## Ag2HfHgLi2 [Cm, No. 8]
PBEsol results
energy of formation: -0.1 eV/atom

## FeB-type zirconium monosilicide
SCAN results
remark: doubtful: it includes the strain energy of another functional's geometry
energy of formation: -1.0 eV/atom
experimental value: formation enthalpy = -37 kcal/mol (FeB type, 298 K)

## AsPTe4Y6 [P2/m, No. 10], 1 + 1 superlattice
PBEsol results
energy of formation: -1.5 eV/atom

## STeTi6 [Amm2, No. 38], 1 + 1 superlattice
PBEsol results
energy of formation: -0.6 eV/atom

## B2C2Co4DyLa [Amm2, No. 38], 1 + 1 superlattice
PBEsol results
remark: not the ground state
energy of formation: -0.4 eV/atom

## oP10-chromium tetraboride
r2SCAN+rVV10 results
remark: doubtful: it includes the strain energy of another functional's geometry
energy of formation: -0.3 eV/atom

## Sr6SnSiO2 [P4/mmm], 1 + 1 superlattice
MACE-MPA-0 (machine-learned potential) results
energy of formation: -1.5 eV/atom

## cesium tin iodide (CsSnI3) [R3m, No. 160]
LAK results
remark: doubtful: it includes the strain energy of another functional's geometry
energy of formation: -1.2 eV/atom

## BaNiRuGe2 [I-4m2]
SevenNet-0 (machine-learned potential) results
remark: doubtful: it relaxed to a cell whose proportions differ from the given one's by over 8%
energy of formation: -0.5 eV/atom

## AgCoCu4 [Amm2, No. 38], 1 + 1 superlattice
MACE-MPA-0 (machine-learned potential) results
energy of formation: 0.2 eV/atom

## Pt2Ni [I4/mmm]
HSE06 results
remark: doubtful: it includes the strain energy of another functional's geometry
energy of formation: -0.3 eV/atom

## CaCs2MgSb2 [P-4m2, No. 115]
PBEsol results
energy of formation: -0.7 eV/atom

## WC-type ruthenium monoboride
RPA@r2SCAN results
energy of formation: -0.3 eV/atom

## BaSi2 [P6/mmm]
optPBE-vdW results
energy of formation: -0.3 eV/atom
experimental value: BaSi2 (Pnma): formation enthalpy = -36.6 kcal/mol (298 K)

## Ba2Ca2CdMg3 [Fmmm, No. 69], 1 + 1 superlattice
r2SCAN results
energy of formation: -0.1 eV/atom

## Ir2Pt2W [P4/n, No. 85], 2 + 2 superlattice
r2SCAN results
energy of formation: -0.2 eV/atom

## Zr2Al [Cmcm]
r2SCAN+SOC results
remark: doubtful: it includes the strain energy of another functional's geometry
energy of formation: -0.3 eV/atom

## Ta3Rh [Pm-3n]
r2SCAN+SOC results
remark: doubtful: it includes the strain energy of another functional's geometry
energy of formation: -0.4 eV/atom

## Pt3Rb2S2Se2 [Cmmm, No. 65], 2 + 2 superlattice
PBEsol results
energy of formation: -0.7 eV/atom

## aluminum arsenide (AlAs) [P42/mnm, No. 136]
PBEsol+D3(BJ) results
energy of formation: -0.3 eV/atom
experimental value: AlAs (F-43m): formation enthalpy = -27.8 kcal/mol (298 K)

## AgAuMg2Y4 [P4/nmm, No. 129], 2 + 2 superlattice
PBEsol results
energy of formation: -0.3 eV/atom

## Ir4LiMgSn4 [Pmm2, No. 25], 1 + 1 superlattice
r2SCAN results
energy of formation: -0.3 eV/atom

## molybdenum monoarsenide (MoAs) [I41md, No. 109]
vdW-DF3-opt1 results
remark: doubtful: it includes the strain energy of another functional's geometry
energy of formation: -0.2 eV/atom

## CoIrLiSi [F-43m, No. 216], 1 + 1 superlattice
RPA@r2SCAN results
energy of formation: -0.5 eV/atom